DFT results

Li3 N1 (P6/mmm, no. 191), +0.5% biaxial strain in the (0001) plane | AM05 | hole mass (harmonic mean over directions) 1.374 m_e | energy relative to the unstrained cell 0.271 meV/atom | mean in-plane stress, positive in tension 0.744 GPa
Al1 Ga1 In2 S6 (R3, no. 146) | PBE | hole mass (harmonic mean over directions) 0.662 m_e
Cd1 Se1 Te1 Zn1 (Pmm2, no. 25), +1% uniaxial strain along [010] | PBE+D4 | hole mass (harmonic mean over directions) 0.159 m_e | energy relative to the unstrained cell 0.431 meV/atom | uniaxial stress, positive in tension 0.513 GPa
Bi2 Ga1 In1 O6 (P-6m2, no. 187) | PBE | hole mass (harmonic mean over directions) 1.307 m_e